Computed values

DFT (r2SCAN) predicts that SrO in P63/mmc has a D_calc of 4.24 g cm⁻³, a ΔE vs. competing phases of 86 meV per atom and a cohesive energy (E_coh) of 5.21 eV atom⁻¹. Measurements on SrO (Fm-3m) find a cohesive energy of 240 kcal/mol, or 5.2 eV per atom. Measurements on SrO (cubic, Fm-3m) find a density of 5.05 g/cm³.

r²SCAN+rVV10 gives monoclinic Nb₂TiSrN₅ in P2₁/m, #11 a D_calc of 5.50 g cm⁻³, a ΔE vs. competing phases of -22 meV per atom, a cohesive energy (E_coh) of 6.38 eV atom⁻¹ and an electronic DOS g(E_F) of 0.10 per eV per atom.

DFT (r2SCAN) predicts that hexagonal PdNi in P6̄m2, #187 has a D_calc of 10.50 g cm⁻³, a cohesive energy (E_coh) of 4.27 eV atom⁻¹ and an electronic DOS g(E_F) of 1.431 per eV per atom.

DFT (r2SCAN) gives ReSi3 in Fddd (no spin) a D_calc of 7.83 g cm⁻³, a cohesive energy (E_coh) of 5.46 eV atom⁻¹ and an electronic DOS g(E_F) of 0.276 per eV per atom.

r²SCAN+rVV10 predicts that triclinic Zr₂CO₆ in P1̄, #2 has a D_calc of 4.33 g cm⁻³, a ΔE vs. competing phases of 45 meV per atom and a cohesive energy (E_coh) of 7.04 eV atom⁻¹.

DFT (r2SCAN) gives ZrTaN3 in C2221 a D_calc of 9.28 g cm⁻³, a ΔE vs. competing phases of -5 meV per atom, a cohesive energy (E_coh) of 7.13 eV atom⁻¹ and an electronic DOS g(E_F) of 0.01 per eV per atom.

DFT (r2SCAN) gives monoclinic IrTiO₄ in Pc, #7 (no spin) a D_calc of 7.96 g cm⁻³, a cohesive energy (E_coh) of 5.93 eV atom⁻¹ and an electronic DOS g(E_F) of 0.363 per eV per atom.

r²SCAN+rVV10 predicts that Sb2SiSe5 in P-3m1 has a D_calc of 5.63 g cm⁻³, a ΔE vs. competing phases of 206 meV per atom, a cohesive energy (E_coh) of 3.15 eV atom⁻¹ and an electronic DOS g(E_F) of 0.15 per eV per atom.

DFT (r2SCAN) gives hexagonal ZnCuCa₂GeAs in P6̄m2, #187 a D_calc of 4.76 g cm⁻³, a ΔE vs. competing phases of 4 meV per atom, a cohesive energy (E_coh) of 3.49 eV atom⁻¹ and an electronic DOS g(E_F) of 0.07 per eV per atom.

DFT (r2SCAN) predicts that Mn2PdGa in I4/mmm has a D_calc of 7.98 g cm⁻³, a ΔE vs. competing phases of 55 meV per atom, a cohesive energy (E_coh) of 3.70 eV atom⁻¹ and an electronic DOS g(E_F) of 0.44 per eV per atom.

r²SCAN+rVV10 gives orthorhombic Ga₂FeS₅ in Pmn2₁, #31 a D_calc of 3.94 g cm⁻³ and a cohesive energy (E_coh) of 3.88 eV atom⁻¹.

r²SCAN+U gives Ta2VO6 in P42/mnm a D_calc of 8.09 g cm⁻³ and a ΔE vs. competing phases of -60 meV per atom.

DFT (r2SCAN) predicts that monoclinic MgAgLaSe₃ in Pc, #7 has a D_calc of 5.54 g cm⁻³, a ΔE vs. competing phases of 38 meV per atom, a cohesive energy (E_coh) of 4.16 eV atom⁻¹ and an electronic DOS g(E_F) of 0.04 per eV per atom.

r²SCAN+U predicts that monoclinic VAgF₅ in C2/c, #15 has a D_calc of 4.11 g cm⁻³ and a ΔE vs. competing phases of -2 meV per atom.

DFT (r2SCAN) predicts that tetragonal CuYbO₂ in P4/mmm, #123 has a D_calc of 9.53 g cm⁻³, a ΔE vs. competing phases of 222 meV per atom, a cohesive energy (E_coh) of 5.04 eV atom⁻¹ and an electronic DOS g(E_F) of 1.30 per eV per atom.

DFT (r2SCAN) gives triclinic Au₂Cu₃Ti in P1̄, #2 a D_calc of 12.25 g cm⁻³, a ΔE vs. competing phases of 69 meV per atom, a cohesive energy (E_coh) of 4.04 eV atom⁻¹ and an electronic DOS g(E_F) of 0.35 per eV per atom.

DFT (r2SCAN) gives trigonal Zr₃O₂ in P3₁21, #152 a D_calc of 6.69 g cm⁻³, a ΔE vs. competing phases of 18 meV per atom, a cohesive energy (E_coh) of 6.89 eV atom⁻¹ and an electronic DOS g(E_F) of 0.22 per eV per atom.

r²SCAN+rVV10 predicts that hexagonal WRuCoTe₆ in P6₃mc, #186 has a D_calc of 8.32 g cm⁻³, a ΔE vs. competing phases of 153 meV per atom, a cohesive energy (E_coh) of 3.99 eV atom⁻¹ and an electronic DOS g(E_F) of 0.50 per eV per atom.

DFT (r2SCAN) predicts that orthorhombic Be₁₀Si₃O₁₆ in Pmn2₁, #31 has a D_calc of 3.02 g cm⁻³, a ΔE vs. competing phases of 66 meV per atom and a cohesive energy (E_coh) of 6.27 eV atom⁻¹.

DFT (r2SCAN) predicts that Ba3CaGeN4 in P21/c has a D_calc of 5.40 g cm⁻³, a ΔE vs. competing phases of 35 meV per atom and a cohesive energy (E_coh) of 4.21 eV atom⁻¹.

r²SCAN+U gives CoSc2ZrO6 in R3 a D_calc of 4.78 g cm⁻³ and a ΔE vs. competing phases of 55 meV per atom.

r²SCAN+rVV10 predicts that triclinic SbSiTe₄ in P1̄, #2 has a D_calc of 5.50 g cm⁻³, a ΔE vs. competing phases of 14 meV per atom and a cohesive energy (E_coh) of 3.04 eV atom⁻¹.

r²SCAN+rVV10 gives Mg2VSe4F in Pm a D_calc of 4.43 g cm⁻³, a ΔE vs. competing phases of 122 meV per atom, a cohesive energy (E_coh) of 4.02 eV atom⁻¹ and an electronic DOS g(E_F) of 0.10 per eV per atom.

DFT (r2SCAN) predicts that orthorhombic MnCr₂Ge in Cmcm, #63 has a D_calc of 6.67 g cm⁻³, a ΔE vs. competing phases of 41 meV per atom, a cohesive energy (E_coh) of 3.56 eV atom⁻¹ and an electronic DOS g(E_F) of 0.49 per eV per atom.